Simulation summary

[PET-OMat-S (machine-learned potential)] trigonal Ag3CuSn4 (space group P-3m1): E_form = 0.0 eV per atom
[GGA-PBEsol] orthorhombic SnSi3C4 (space group Amm2), uniaxial strain ∥ [100]: -0.8%: first-shell Sn bond distance (max.) = 2.106 Å, avg. transverse strain εT = 0.144 %
[GFN1-xTB (tight binding)] trigonal GeC5 (space group P3m1), -1.2% biaxial strain parallel to (0001): cell volume per atom = 7 A^3/atom
[GGA-PBE] cubic Zn4TeSe3 (space group P-43m): C44 = 34.36 GPa, Poisson's ratio νH in the Hill approximation = 0.290, polycrystalline P-wave velocity = 4.104 km/s, speed of sound (shear waves, polycrystal) = 2.230 km/s, elastic Debye temperature θD = 253.2 K